With PBE, we obtain for Pb2ZrHfO6 (Pmm2) a density of 8.791 g/cm³, a mean distance to the nearest neighbour of 2.149 Å, a lattice constant a of 4.155 Å, a lattice constant b of 8.315 Å, a lattice constant c of 4.265 Å and a mean distance from the Hf site to its 6 nearest neighbours of 2.103 Å.
Calculations on GeBi2Se2Te2 (R3m) with SCAN (remark: doubtful: it includes the strain energy of another functional's geometry) yield a formation energy of -0.18 eV/atom.
Calculations on HfTiV2O8 (hafnium titanium vanadium oxide) (P2) (at 3 GPa) with PBEsol yield a lattice constant a of 5.361 Å, a lattice constant b of 5.374 Å, a lattice constant c of 5.447 Å, a density of 5.536 g/cm³, a mean distance to the nearest neighbour of 1.908 Å and a shortest distance from V to its first shell of neighbours of 1.874 Å.
Calculations on Mn4CoGe3 (manganese cobalt germanide) (P-31m) with PBE yield a lattice constant a of 7.119 Å and a lattice constant c of 4.911 Å.
Calculations on potassium zirconate (Pnma) (+4.5% [001]/[010] shear strain) with PBEsol yield a hole mass (harmonic mean over directions) of 2.332 m_e, an energy relative to the unstrained cell of 2.180 meV/atom and a shear stress of 0.875 GPa.
With PBEsol, we obtain for Cd5S3Se2 (R3m) (at 8 GPa) a lattice constant a of 4.045 Å, a lattice constant c of 49.65 Å, a density of 5.779 g/cm³, a mean distance to the nearest neighbour of 2.459 Å, a shortest distance from Cd to its first shell of neighbours of 2.434 Å and a longest distance from Cd to its first shell of neighbours of 2.541 Å.
With r²SCAN, we obtain for Hf2Nb3N5 (R-3m) (at 20 GPa) a density of states within about 0.2 eV of the Fermi level of 0.360 states/eV per atom.
With PBE, we obtain for beta-Ge3N4 (P63/m) (-2% uniaxial strain along [0001]) a lattice constant a of 8.154 Å, a lattice constant c of 3.049 Å, a density of 5.182 g/cm³, a mean distance to the nearest neighbour of 1.841 Å, a shortest distance from N to its first shell of neighbours of 1.839 Å and a longest distance from N to its first shell of neighbours of 1.862 Å. Experimentally, unstrained Ge3N4 (rhombohedral, R-3) has a density of 5.25 g/cm³ (pycnometry). Experimentally, unstrained Ge3N4 (β, P63/m) has a = 8.038, c = 3.074 Å.
Calculations on TaCrMoC3 (tantalum chromium molybdenum carbide) (P3m1) ((0001)-plane biaxial strain: +2%) with PBE yield a magnetic moment of 0.28 μB/atom.
With revPBE, we obtain for YAu4In intermetallic (F-43m) (remark: doubtful) a density of states within about 0.2 eV of the Fermi level of 0.123 states/eV per atom.
With PBEsol, we obtain for BeCo3O4 (beryllium cobalt oxide) (P3m1) (lattice parameters set to BeMg3O4 values) (remark: doubtful) a density of states within about 0.2 eV of the Fermi level of 0.884 states/eV per atom and a spin polarisation near the Fermi level of -71.70 %.
Calculations on Ti3NbN4 (titanium niobium nitride) (P4/mmm) (+1.2% uniaxial deformation along [110]) with GFN1-xTB (tight binding) yield an energy relative to the unstrained cell of 1.362 meV/atom and a uniaxial stress, positive in tension of 3.836 GPa.